Calculated properties

compound	space group	system	method	unit cell dimension a [Å]	atomic volume change ΔΩ/Ω0 [%]
CdFe2O4	I41/amd	Pt substituting for Fe, 1 in 8	PBEsol	6.094	1.780